Computed values

Formula, System, Method, Electric dipole moment [D]
gaseous Ni(CH2CHCH2)(PH2), -, ωB97X-D3(BJ), 3.08
gaseous TiCl3(hmds), name: (bis(trimethylsilyl)amido)trichlorotitanium, ωB97M-V without VV10//ωB97X-D3(BJ), 4.09